formula  symmetry  case  functional  remark  result
PbHgSSe  P2/m, no. 10  -  WC  -  density of states within about 0.2 eV of the Fermi level 0.265 states/eV per atom
Ti₃MoGa₂  Cmmm, no. 65  -  PBEsol  -  lowest optical phonon at the zone centre (negative if imaginary) 99.46 cm⁻¹
Sc₃Zn  Pm-3m, no. 221  -  WC+SOC  -  density of states within about 0.2 eV of the Fermi level 1.484 states/eV per atom; mean Fermi velocity 1.715 10⁵ m/s
ScSb₃Se₄TeS  Pm, no. 6  at 3 GPa  r²SCAN0  -  computed smallest direct gap 1.444 eV
Pb₄MgS₅  I4, no. 79  -  PBEsol  doubtful  static permittivity 62.8
CoPt₂Pd₅  I4/mmm, no. 139  spin polarisation off  r2SCAN  -  lattice constant a 3.882 Å; lattice constant c 15.38 Å; density 14.06 g/cm³; mean distance to the nearest neighbour 2.693 Å
orthorhombic InVO₄  -  at 5 GPa  HSE06  -  computed band gap 4.85 eV
BaSc₂Se₄O₁₂  P-1, no. 2  -  HSEsol  -  computed smallest direct gap 5.651 eV
BaIrAlO₆  P-31c, no. 163  -  PBEsol  -  energy relative to the P312 order -0.016 meV/atom
Au₂Ag₂Sn₃  Amm2, no. 38  -  r2SCAN  doubtful: it includes the strain energy of another functional's geometry  energy of formation 0.09 eV/atom
Nb₃WS₆  R3, no. 146  -  PET-OMAD-S (machine-learned potential)  -  shear modulus (Hill average) 77.48 GPa; Young's modulus (Hill average) 195.2 GPa; elastic constant C11 188.7 GPa; elastic constant C12 80.49 GPa; elastic constant C13 109.7 GPa; elastic constant C33 274.1 GPa
ZrIrGa₅  P4/mmm, no. 123  biaxially strained by +2% in the (001) plane, cell otherwise fixed  MACE-MPA-0 (machine-learned potential)  -  energy relative to the unstrained cell 9.908 meV/atom; mean in-plane stress, positive in tension 4.313 GPa